r2SCAN meta-GGA run on AuCoCu2GeRe (No. 157) finished: calculated band gap E_g = 0.00 eV
r2SCAN meta-GGA run on GaIn2Mg (No. 36) finished: atomic volume = 22.9 A^3/atom
r2SCAN meta-GGA run on LiLu2O6Ta (No. 31) finished: bulk elastic modulus = 141 GPa
r²SCAN+rVV10 run on TlFeO2 (P21) finished: magnetization allowing for noncollinear spins = 0.00 T, net moment per magnetic atom from an unconstrained noncollinear calculation = 0.00 μ_B
r²SCAN+rVV10 run on Sn (P42/ncm), no spin finished: formation energy from the elements = 0.04 eV atom⁻¹; vs experiment: Sn (grey tin, Fd-3m): formation enthalpy = -2.09 kJ/mol (298 K, relative to white tin)
r2SCAN meta-GGA run on Ba3Fe4Ge6Ru2 (No. 139) finished: mass per unit volume = 6.55 g/cm³, cohesive energy per atom = 4.37 eV atom⁻¹, density of states at the Fermi energy = 0.248 per eV per atom
r²SCAN+rVV10 run on IrO(AsO4) (P1) (remark: without spin-orbit coupling) finished: calculated band gap E_g = 0.22 eV
HSE06 hybrid DFT run on CrO32Pt8S7 (No. 81) finished: calculated band gap E_g = 1.74 eV